## Sc2Ge2Te5 (space group P-3m1, #164), +2.4% (0001) biaxial strain
rev-vdW-DF2 results
volume per atom: 29.4 Å3/atom

## Ge5Si2C (space group P3m1, #156)
PBEsol results
unit-cell parameter a: 3.782 Å
c: 12.54 Å
calculated density: 4.613 g/cm^3
mean NN distance: 2.260 Å
shortest C nearest-neighbour distance: 2.013 Å
longest C–neighbour distance in the first coordination sphere: 2.253 Å

## Fe2CoNi (space group P4/mmm, #123), uniaxial strain ∥ [100]: -1.5%
PBEsol results
c: 3.448 Å
calculated density: 8.854 g/cm^3
mean NN distance: 2.460 Å
shortest Fe nearest-neighbour distance: 2.460 Å
longest Fe–neighbour distance in the first coordination sphere: 2.497 Å
⟨ε⊥⟩: 0.502 %

## NaLiMo2O4 (space group C2/m, #12), biaxially strained by +1.6% in the (100) plane, cell otherwise fixed
PBEsol results
mean NN distance: 2.107 Å
shortest O nearest-neighbour distance: 2.067 Å
longest O–neighbour distance in the first coordination sphere: 2.431 Å

## PbGeS2 (space group Pmc21, #26), uniaxial strain ∥ [100]: -1%
optB88-vdW results
calculated minimum direct band gap: 1.408 eV

## Se (space group C2/m)
r²SCAN+rVV10 results
energy per atom referenced to the P3221 structure: 187.5 meV/atom

## WMoS2Te2 (space group P-6m2, #187), uniaxial strain ∥ [0001]: -1%
PBE+D3(BJ) results
unit-cell parameter a: 3.318 Å
c: 12.74 Å
calculated density: 8.191 g/cm^3
mean NN distance: 2.570 Å
shortest W nearest-neighbour distance: 2.701 Å
longest W–neighbour distance in the first coordination sphere: 2.701 Å

## SrAuAs (space group P63/mmc, #194), +1.5% (10-10) biaxial strain
vdW-DF-C09 results
volume per atom: 24.9 Å3/atom